Computed values

4H-silicon carbide, vanadium-for-silicon substitution, 4H polytype, charge +1, on the Si site with 4 C at 1.89 to 1.90 Å, atom: C with 1 V at 1.91 Å and 3 Si at 1.91 Å, 1.9 Å from the defect by r2SCAN → net Bader charge on C in the ground state -2.31 e, C Bader charge variation ΔQ with respect to the perfect lattice 0.42 e